First-principles data

Ga3AlP4 [P-43m], interstitial Ru, an ordered alloy, with the pure elements as reservoirs
functional: hybrid DFT (HSE06)
remark: a lower state may be missing; a hybrid suits this metal reservoir poorly; not checked against measurements
defect formation energy ΔHD,q (q = -2, EF = EV): 6.51 eV

Y3Al5O12 garnet, Gd(Y), optimal growth conditions for doping, Gd at -8.15 eV and Y at -8.43 eV on a chemical-potential scale where the pure elements are 0
functional: r²SCAN with HSE06 band edges
remark: the defect may not keep this charge in a larger cell; the guest's 4f shell is frozen; not checked against measurements
defect formation energy ΔHD,q (q = -1, EF = EV): 6.48 eV

alpha-arsenic(III) telluride, Pt(i), under the most favourable growth conditions for the dopant, Δμ_Pt = -1.77 eV relative to the elemental phase
functional: r²SCAN+rVV10 with HSE06 band edges
remark: a lower state may be missing; not checked against measurements
defect formation energy ΔHD,q (q = +4, EF = EV): 1.44 eV
defect formation energy ΔHD,q (q = +3, EF = EV): 1.47 eV
defect formation energy ΔHD,q (q = +2, EF = EV): 1.66 eV
defect formation energy ΔHD,q (q = +1, EF = EV): 1.99 eV
defect formation energy ΔHD,q (q = 0, EF = EV): 2.06 eV
formation energy for EF in the middle of the band gap: 2.06 eV

luzonite Ga3AlAs4, Na(Al), ordered alloy, under the most favorable growth conditions for the defect, Δμ_Na = -0.85 eV and Δμ_Al = -1.07 eV relative to the elemental phases
functional: r²SCAN with HSE06 band edges
remark: not converged with the cell's size; not checked against measurements
defect formation energy ΔHD,q (q = +1, EF = EV): 2.87 eV

zinc-blende GeSi [F-43m, cubic], Ta(Si), optimal growth conditions for doping, Ta at -1.38 eV and Si at 0 eV on a chemical-potential scale where the pure elements are 0
functional: r²SCAN with HSE06 band edges
remark: not checked against measurements
defect formation energy ΔHD,q (q = -1, EF = EV): 5.28 eV

MgZn7Se8 [F-43m], Si on Se's site, an ordered alloy, on the 16e site with 4 Zn neighbours at a mean 2.47 Å, with the pure elements as reservoirs
functional: hybrid DFT (HSE06)
remark: not checked against measurements
defect formation energy ΔHD,q (q = -2, EF = EV): 7.91 eV

magnesium aluminium oxide spinel [Fd-3m, cubic], Zn(Al), optimal growth conditions for doping, Zn at -2.35 eV and Al at -6.77 eV on a chemical-potential scale where the pure elements are 0
functional: r²SCAN with HSE06 band edges + a polaron self-interaction correction
remark: not checked against measurements
defect formation energy ΔHD,q (q = 0, EF = EV): 1.45 eV

Al4Sb3As [P-43m, cubic], C(i), ordered alloy, at the chemical-potential limit that minimizes the defect formation energy, μ_C = 0 eV referenced to the element
functional: r²SCAN+rVV10 with HSE06 band edges
remark: a lower state may be missing; not checked against measurements
defect formation energy ΔHD,q (q = +2, EF = EV): 3.56 eV
defect formation energy ΔHD,q (q = +1, EF = EV): 3.50 eV
defect formation energy ΔHD,q (q = 0, EF = EV): 3.89 eV
defect formation energy ΔHD,q (q = -1, EF = EV): 4.86 eV
defect formation energy ΔHD,q (q = -2, EF = EV): 5.99 eV
formation energy for EF in the middle of the band gap: 3.89 eV

ferroelectric orthorhombic hafnium dioxide, Fe(i), under the most favourable growth conditions for the dopant, Δμ_Fe = 0 eV relative to the elemental phase
functional: r²SCAN with HSE06 band edges
remark: a lower state may be missing; an unsure finite-size correction; not checked against measurements
defect formation energy ΔHD,q (q = +5, EF = EV): -6.36 eV

Al7BN8 [Cm, monoclinic], Re(B), ordered alloy, under the most favorable growth conditions for the defect, Δμ_Re = 0 eV and Δμ_B = -1.72 eV relative to the elemental phases
functional: r²SCAN with HSE06 band edges
remark: the host itself is unstable; the chemical potentials are unsure; not checked against measurements
defect formation energy ΔHD,q (q = +2, EF = EV): -2.93 eV
defect formation energy ΔHD,q (q = +1, EF = EV): -0.73 eV
defect formation energy ΔHD,q (q = 0, EF = EV): 2.26 eV
defect formation energy ΔHD,q (q = -1, EF = EV): 6.32 eV
defect formation energy ΔHD,q (q = -2, EF = EV): 10.90 eV
defect formation energy ΔHD,q (q = -3, EF = EV): 16.11 eV

rhombohedral bismuth triselenide [R-3m, rhombohedral], Au(i), under the most favourable growth conditions for the dopant, Δμ_Au = 0 eV relative to the elemental phase
functional: r²SCAN+rVV10 with HSE06 band edges + a hydrogenic model with r²SCAN's band mass
remark: a lower state may be missing; not checked against measurements
defect formation energy ΔHD,q (q = 0, EF = EV): 1.25 eV

InAl3P4 [P-43m, cubic], Gd(Al), ordered alloy, under the most favorable growth conditions for the defect, Δμ_Gd = -2.93 eV and Δμ_Al = -0.74 eV relative to the elemental phases
functional: r²SCAN with HSE06 band edges
remark: not converged with the cell's size; the guest's 4f shell is frozen; not checked against measurements
defect formation energy ΔHD,q (q = 0, EF = EV): 2.03 eV
formation energy for EF in the middle of the band gap: 2.03 eV

ferroelectric LiTaO3 [R3c], Au on Ta's site, with the pure elements as reservoirs
functional: hybrid DFT (HSE06)
remark: a hybrid suits this metal reservoir poorly; not checked against measurements
defect formation energy ΔHD,q (q = 0, EF = EV): 12.82 eV
defect formation energy ΔHD,q (q = -1, EF = EV): 15.47 eV
defect formation energy ΔHD,q (q = -2, EF = EV): 18.13 eV
defect formation energy ΔHD,q (q = -3, EF = EV): 21.64 eV
defect formation energy ΔHD,q (q = -4, EF = EV): 25.18 eV

α-quartz germanium oxide [P3121, trigonal], Pd(i), under the most favourable growth conditions for the dopant, Δμ_Pd = 0 eV relative to the elemental phase
functional: r²SCAN with HSE06 band edges
remark: a lower state may be missing; an unsure finite-size correction; not checked against measurements
defect formation energy ΔHD,q (q = +4, EF = EV): -3.45 eV
defect formation energy ΔHD,q (q = +3, EF = EV): -3.82 eV
defect formation energy ΔHD,q (q = +2, EF = EV): -2.75 eV

GaAlSb2 [P-4m2, tetragonal], W(i), ordered alloy, at the chemical-potential limit that minimizes the defect formation energy, μ_W = 0 eV referenced to the element
functional: r²SCAN+rVV10 with HSE06 band edges
remark: a lower state may be missing; not checked against measurements
defect formation energy ΔHD,q (q = +2, EF = EV): 3.65 eV
defect formation energy ΔHD,q (q = +1, EF = EV): 3.79 eV
defect formation energy ΔHD,q (q = 0, EF = EV): 4.30 eV
defect formation energy ΔHD,q (q = -2, EF = EV): 7.41 eV
formation energy for EF in the middle of the band gap: 4.30 eV

antiferroelectric lead zirconium oxide, S(O), 4f position with 2 nearest-neighbour Zr atoms (mean distance 2.05 Å), μ set by the pure elements
functional: hybrid DFT (HSE06)
remark: an unsure finite-size correction; a lower state may be missing; not checked against measurements
defect formation energy ΔHD,q (q = +6, EF = EV): -3.63 eV